crystal & case & theory & remark & result \\
\hline
hydroxyl-terminated bixbyite In2O3(111) with 3.4 bridging OH groups per square nanometer & surface In atom (bonded to 5 O, and to N of the adsorbate; 1.0 Å below the adsorbate-free surface's top heavy atom) beside the adsorbed product of the step O-H* + Hf(NEtMe)4 → O-Hf(NEtMe)3* + HNEtMe, surface concentration Γ = 0.56 nm⁻² & HSE06 ΔSCF on r2SCAN+rVV10 geometries & its lab check passed, but had no case like this; the product may have lower forms & core-level In 3d5/2 binding-energy shift (relative to the substrate's own line) 0.00 eV \\
pristine am-InGaZnO4 surface & In atom (in C6H15InN; bonded to 2 C and N, and to O of the surface) of reacted (3-dimethylaminopropyl)dimethylindium (split into C6H15InN (on O) and CH3 (on In)), surface concentration Γ = 0.86 nm⁻² & r2SCAN ΔSCF on r2SCAN+rVV10 geometries & its lab check passed, but had no case like this; one small patch, and a learned potential made the glass; other products may be lower & core-level In 3d5/2 binding-energy shift (relative to the substrate's own line) 0.00 eV; initial-state part of the In 3d5/2 shift (relative to the substrate's own line) -0.05 eV; final-state (screening) part of the In 3d5/2 shift (relative to the substrate's own line) 0.05 eV \\
InP(110) (clean surface) & surface In atom (bonded to 3 P, and to F of the adsorbate; 0.3 Å below the adsorbate-free surface's top heavy atom) beside reacted F2 (split into F (on P) and F (on In)), surface concentration Γ = 0.68 nm⁻² & r2SCAN ΔSCF on r2SCAN+rVV10 geometries & its lab check passed, but had no case like this; other products may be lower & core-level In 3d5/2 binding-energy shift (relative to the substrate's own line) -0.20 eV; initial-state part of the In 3d5/2 shift (relative to the substrate's own line) -0.61 eV; final-state (screening) part of the In 3d5/2 shift (relative to the substrate's own line) 0.41 eV \\